{"compound": "HgZn3S3Se", "space_group": "P3m1", "method": "PBE0@PBE", "theoretical energy gap [eV]": 2.5}
{"compound": "Ga2AlAs3", "space_group": "Imm2", "method": "AM05", "electron effective mass m* [mₑ]": 0.06}
{"compound": "AuAlHf2O6", "space_group": "Pmm2", "system": "at 5 GPa", "method": "MACE-MPA-0 (machine-learned potential)", "volume per atom [Å³/atom]": 13}
{"compound": "Ta2CrV2N5", "space_group": "P3m1, no. 156", "system": "+0.5% [0001] uniaxial strain", "method": "PBEsol", "density of states within about 0.2 eV of the Fermi energy [states/eV per atom]": 0.247, "E(ε) − E(0) [meV/atom]": 0.563, "uniaxial stress σ (positive in tension) [GPa]": 4.112}
{"compound": "WMo", "space_group": "Cmmm", "method": "MACE-MPA-0 (machine-learned potential)", "Voigt–Reuss–Hill shear modulus [GPa]": 132.5, "aggregate Young's modulus Y (VRH) [GPa]": 351.8, "Poisson's ratio (Hill)": 0.327, "longitudinal acoustic velocity (polycrystalline average) [km s⁻¹]": 5.933, "transverse sound velocity vt of the polycrystalline aggregate [km s⁻¹]": 3.007, "θD^el [K]": 399.5}
{"compound": "Fe3Sn", "space_group": "Pm-3m", "method": "LDA (VWN)", "theoretical energy gap [eV]": 0.0}
{"compound": "zinc-blende ZnS", "space_group": "F-43m", "system": "+0.5% uniaxial strain along [110]", "method": "PBE", "E(ε) − E(0) [meV/atom]": 0.113, "uniaxial stress σ (positive in tension) [GPa]": 0.450}
{"compound": "ScIn2BN4", "space_group": "Pm", "method": "BLYP", "harmonic average of the effective mass of holes over crystal directions [mₑ]": 0.818}